DFT results

According to r2SCAN+rVV10, Br$_{8}$Ga$_{2}$InK (P-3, #147) has a mean atomic volume of 35.1 Å3/atom.
At the r2SCAN+rVV10 level, AlBaBrCl$_{4}$ (C2/m, #12) shows a mean atomic volume of 34.5 Å3/atom.
At the r2SCAN+rVV10 level, Ce$_{2}$RbS$_{6}$ (Immm, #71) shows a mean atomic volume of 25.9 Å3/atom.
According to r2SCAN meta-GGA, Li3Nd2HoS6 (C2/m) has a mean atomic volume of 21.6 Å3/atom.